Computed values

Within PBEsol on HSE06 geometries, W on Hf's site next to a vacancy of O in monoclinic HfO2 [P21/c] (charge +2, spin 1, on the O site with 3 Hf at a mean 2.08 Å, about C1 symmetry, nucleus: W with 6 O at 1.93 to 2.23 Å, part of the defect and with the most spin) (remark: transition-metal guests' couplings missed their lab check; much of the isotropic part may be the PAW potential's error; the PAW potential made test molecules' isotropic parts too large; the orbital term is left out, and may be large; the isotropic part lacks core polarization) is found to have a ¹⁸³W isotropic hyperfine coupling constant of -2.59 MHz. The W_Hf-Si_Hf associate in HfZrO₄ [Pc] (polar orthorhombic phase, Hf and Zr in alternate (001) planes, charge -1, spin 3/2, about C1 symmetry, nucleus: W with 6 O at 2.06 to 2.18 Å, part of the defect and with the most spin) was studied in HSE06 hybrid DFT (remark: transition-metal guests' couplings missed their lab check; much of the isotropic part may be the PAW potential's error; the PAW potential made test molecules' isotropic parts too large; the orbital term is left out, and may be large; the isotropic part lacks core polarization; in a test radical the isotropic part was over 25% off the all-electron value), where its ¹⁸³W isotropic hyperfine coupling constant equals -128 MHz. Within HSE06 hybrid DFT, a Wᵢ center in GaAs (charge +3, spin 3/2, about Td symmetry, nucleus: W with 4 Ga at 2.69 to 2.70 Å and 6 As at 2.80 to 2.81 Å, part of the defect and with the most spin) (remark: transition-metal guests' couplings missed their lab check; much of the isotropic part may be the PAW potential's error; the PAW potential made test molecules' isotropic parts too large; the orbital term is left out, and may be large; the isotropic part lacks core polarization; in a test radical the isotropic part was over 25% off the all-electron value) is found to have a ¹⁸³W isotropic hyperfine coupling constant of -70.2 MHz.